Al(N(CH3)2)2Cl adsorbed on Al/Rh-terminated RhAl(110) was studied in rev-vdW-DF2, where its closest Al(ads)–Rh(surf) contact equals 2.45 Å, its shortest bond from adsorbate Al to surface Al equals 2.94 Å, its closest N(ads)–Al(surf) contact equals 2.05 Å, its d_Al–N of the adsorbed species equals 1.99 Å, its maximum C-N bond length within the adsorbate equals 1.49 Å and its d_Al–Cl of the adsorbed species equals 2.17 Å.

Al(Me-amd) adsorbed on Rh(111) (Me-amd: N,N'-dimethylacetamidinate) was studied in rev-vdW-DF2, where its closest Al(ads)–Rh(surf) contact equals 2.44 Å, its d_Al–N of the adsorbed species equals 1.93 Å, its maximum C-N bond length within the adsorbate equals 1.44 Å, its d_Al–C of the adsorbed species equals 2.34 Å and its adsorbate C–C bond length equals 1.49 Å.